First-principles data

## Ge in Fd-3m, No. 227, Ge-site V at the (111) ESF, in the q = +1 charge state
r²SCAN (VASP) results
remark: not checked against measurements; the charge may not stay on the guest
segregation energy (on the site nearest the fault plane, negative if bound): -0.008 eV
segregation energy (on the lowest site near the fault, negative if bound): -0.024 eV